Computed values

We ran PBEsol on HSE06 geometries on v_C-v_C in 4H-SiC (4H polytype, charge +1, spin 1/2, on the hexagonal site of C and the quasi-cubic site of C, about Cs symmetry, nucleus: C with 4 Si at 1.86 to 1.90 Å, 1.86 Å from the atom with the most spin, mean of 2 alike) and found that its A_iso(¹³C) is 21.8 MHz, its dipolar ¹³C hyperfine coupling constant T (A∥ = a_iso + 2T) is 5.35 MHz and its spin density integrated over the atom's Voronoi cell is 0.055 electrons.